Relaxed structures from a DFT study of the reaction SiH4* → SiH3* + H* on Si-terminated NbSi2(10-12) precovered with 16.3 F per nm²

They can include metastable forms and reference structures, such as a clean host or a free molecule. Learned potentials proposed many of the starting structures, and made any amorphous part.

A slab (F25Nb27Si60), relaxed in rev-vdW-DF2 with the first 45 atoms held:
112
Lattice="14.3393 0 0 -4.658 10.7008 0 0 0 25" pbc="T T F"
Si 10.837 1.617 6
Si 6.56 2.243 6.037
Si -0.275 5.184 6
Si 9.787 5.81 6.037
Si 2.952 8.751 6
Si -1.325 9.377 6.037
Si 13.782 0.504 6.487
Si 2.67 4.071 6.487
Si 5.897 7.638 6.487
Nb 8.364 0.541 6.881
Si 4.105 1.081 6.863
Nb 11.592 4.108 6.881
Si 7.332 4.648 6.863
Nb 0.479 7.674 6.881
Si 10.559 8.215 6.863
Nb 0.284 2.986 7.313
Nb 3.511 6.553 7.313
Nb 6.738 10.12 7.313
Nb 1.702 0.082 7.744
Nb 4.929 3.648 7.744
Nb 8.156 7.215 7.744
Si 9.119 3.031 7.763
Si -1.993 6.598 7.763
Si 1.234 10.165 7.763
Si 12.238 1.901 8.138
Si 1.126 5.468 8.138
Si 4.353 9.035 8.138
Si 6.803 2.023 8.588
Si 2.526 2.649 8.626
Si 10.03 5.59 8.588
Si 5.753 6.216 8.626
Si -1.082 9.157 8.588
Si 8.981 9.783 8.626
Si 9.748 0.911 9.076
Si -1.364 4.478 9.076
Si 1.863 8.045 9.076
Nb 4.331 0.947 9.47
Si 0.071 1.487 9.451
Nb 7.558 4.514 9.47
Si 3.298 5.054 9.451
Nb 10.785 8.081 9.47
Si 6.525 8.621 9.451
Nb 10.589 3.393 9.901
Nb -0.523 6.96 9.901
Nb 2.704 10.526 9.901
Nb 11.982 0.498 10.281
Nb 0.877 4.064 10.327
Si 5.108 3.4 10.354
Si 8.323 6.984 10.35
Nb 4.092 7.617 10.395
Si -2.758 10.561 10.407
Si 11.423 5.861 10.728
Si 8.19 2.306 10.771
Si 0.328 9.424 10.827
Si 1.66 6.541 11.1
Si 9.251 9.594 11.119
Si 12.834 3.065 11.191
Si 6.006 6.036 11.202
Si 4.941 10.173 11.241
Si 2.788 2.409 11.257
Si 5.759 1.334 11.693
Si 8.975 4.917 11.654
Si -2.104 8.459 11.681
Nb 3.57 4.949 11.949
Nb 0.308 1.333 12.009
Nb 6.834 8.561 11.993
Si 10.33 1.885 12.062
Si -0.835 5.491 12.116
Si 2.459 9.219 12.091
Nb 6.699 3.829 12.442
Nb 9.886 7.393 12.4
Nb 3.509 0.232 12.559
Si 12.51 0.025 12.851
Si 1.199 4.264 12.911
Nb 11.161 4.412 12.894
Nb 8.011 0.824 12.954
Nb 0.169 7.856 12.963
Si 2.902 7.163 13.138
Si 12.352 2.247 13.492
F 7.811 7.299 13.542
F 4.58 3.837 13.6
F 0.691 2.809 13.68
F 5.706 8.664 13.925
F 9.851 8.943 14.133
Si -3.928 10.544 14.089
Si 4 2.243 14.224
Si 7.117 5.774 14.173
F 3.457 7.752 14.549
Si 4.883 10.011 14.548
F -2.372 10.132 14.518
Si 8.101 3.247 14.62
F 9.665 3.866 14.612
Si 1.137 5.819 14.649
Si 11.368 6.79 14.571
F -1.464 7.517 14.597
F 6.602 0.209 14.707
Si 0.377 10.345 14.661
F 11.806 5.229 14.941
F 5.764 6.249 14.871
F 8.641 1.697 14.958
F 0.785 8.747 14.961
F 10.861 0.127 15.051
F 2.808 2.792 15.14
F 5.251 2.302 15.254
F 8.207 5.896 15.36
F 0.186 0.386 15.492
F 2.405 5.646 15.622
F -0.049 5.516 15.696
F 10.81 7.286 15.978
F 4.303 9.596 15.974
F 7.554 3.531 16.093
F -0.192 10.645 16.126
